{"compound": "trigonal SiO2", "space_group": "No. 152", "system": "α-quartz structure, uniaxial tension along [10-11], all other stress components relaxed", "method": "r2SCAN", "remark": "the indices depend on the axes' setting, which may be turned 180° about c from the usual one", "minimum acoustic wave modulus ρv_min² (30% strain in tension) [GPa]": 26.7}
{"compound": "Sm-substituted m-phase ZrO2 (P21/c) with a Sm cation fraction of 6.25% and a compensating O-vacancy fraction of 1.56%", "system": "relaxed lattice parameters and positions (zero stress), one Zr30Sm2O63 SQS, no configurational averaging", "method": "r2SCAN", "remark": "not checked against measurements", "mean high-frequency relative permittivity": 4.77}